First-principles data

| Crystal | Space group | System | Functional | Remark | Result |
|---|---|---|---|---|---|
| SiF2 adsorbed on the Si-terminated NbSi2(10-12) surface | - | - | rev-vdW-DF2 | - | minimum adsorbate–surface Si–Nb distance 2.50 Å; minimum Si(ads)-Si(surf) bond distance 2.68 Å; intra-adsorbate F–Si bond length 1.61 Å |
| hydroxylated monoclinic ZrO2(-111) slab carrying 2.3 terminal OH groups, 2.3 bridging OH groups and 2.3 H2O molecules per square nanometer | - | band of the Zr-O stretch of OH bonded to Zr (3 modes per cell), 1.3 nm² supercell | GGA-PBEsol | - | mean bond distance of the stretching bonds 2.123 Å |
| Cl-substituted hydroxylated hexagonal La2O3(0001) (rearranged OH termination, 2.5 OH replaced per nm²) | - | surface unit cell of 1.20 nm² | rev-vdW-DF2//r2SCAN+rVV10 | - | ΔE_vac vs. the unmodified surface (referenced to the potential deep in the slab) 1.21 eV |
| dissociative electron attachment to gas-phase ZnHI yielding ZnI⁻ + H | - | - | ωB97M-V//ωB97X-D3(BJ) | not checked against measurements | thermochemical threshold at 0 K 0.95 eV |
| interstitial hydrogen in amorphous gallium zinc oxide (Ga:Zn = 5:1) | - | averaged across sites, E_F at the CBM, relative to half the H2 energy | HSE06 hybrid DFT | a learned potential made the glass; not checked against measurements; some of its traps are shallow in r2SCAN, and may ionise in a larger cell | formation energy of the defect in the -1 charge state 0.41 eV |
| amorphous In-Ga-Zn-O (In:Ga:Zn = 4:2:3) | - | In atom (neighbours O at 2.04, 2.05, 2.07 and 2.08 Å; nearest metal Ga at 3.27 Å; 4.55 Å from the defect) at an O vacancy (charge +1; the missing O was bonded to 1 In, 1 Ga and 2 Zn; nearest metals Ga at 1.7 Å, Zn at 2.1 Å, Zn at 2.2 Å, In at 2.4 Å and Zn at 3.5 Å) | LAK on r2SCAN geometries | not checked against measurements; a learned potential made the glass; the isotropic part lacks core polarization; this form is never the stable one in HSE06 | ¹¹⁵In Fermi contact hyperfine coupling 86.0 MHz; principal ¹¹⁵In hyperfine coupling constant of least magnitude 83.0 MHz; principal hyperfine parameter A_ii of ¹¹⁵In (second largest in magnitude) 83.0 MHz; principal ¹¹⁵In hyperfine coupling constant of greatest magnitude 92.0 MHz |
| K2SrIn7 | Cmcm | relaxed using the r2SCAN functional, a the shortest axis and c the longest | LAK | - | Fermi velocity averaged over the Fermi surface 5.91 ×10⁵ m/s |
| clean (10-10) facet of wurtzite-structure ZnO | - | ligand transfer O* + NbCl5 → O-NbCl4* + Cl*, which hands Cl to a top Zn atom (originally bonded to 3 O), surface unit cell of 1.34 nm² | transition-state theory on RPBE//r2SCAN+rVV10 | not checked against measurements; a higher saddle may lie on the way | log10 of the surface reaction rate constant in s⁻¹ at 150 °C, from the adsorbed state 11.9; log10 of the surface reaction rate constant in s⁻¹ at 250 °C, from the adsorbed state 12.1 |
| amorphous InGaZnO4 of low density (5.24 g/cm³) | - | Zn atom (bonded to 4 O; 2.14 Å from the defect) at an O vacancy (charge +2; the missing O was bonded to 1 In, 1 Ga and 1 Zn; nearest metals In at 1.8 Å, Zn at 2.1 Å, Ga at 2.5 Å, Zn at 2.8 Å and Zn at 3.1 Å) | LAK on r2SCAN geometries | such values missed their lab check; a learned potential made the glass; includes a lasting rearrangement of the glass | ⁶⁷Zn quadrupole coupling constant (C_Q) 37.3 MHz |
| a-HfO2 with 6.7 F/nm² | - | reaction Hf* + 4 F* + 2 H2(g) → Hf vacancy + HfH2F2(g) + 2 HF(g) at a top Hf atom (originally bonded to 5 F and 1 O), surface unit cell of 1.19 nm² | RPBE//r2SCAN+rVV10 | r2SCAN+rVV10 missed its lab check on which materials etch; one patch of a glass that a learned potential made; the surface is metastable, as it has a lower form | overall ΔE per removed atom 5.68 eV |
| electron-induced loss of a singly charged hydrogen cation from gas-phase FeH2(CO)2 leaving neutral FeH(CO)2 and 2 free electrons | - | - | r2SCAN-D4//ωB97X-D3(BJ) | not checked against measurements; a ground state's spin is unsure | thermochemical threshold at 0 K 16.29 eV |
| O interstitial close to the Si(110)/SiO2 interface | - | 7.9 Å into the Si from interface 1, bonded to 2 Si at charge 0 | HISS | one site in one model; shallow levels aren't counted | defect charge stable across the Si bandgap 0.00 e |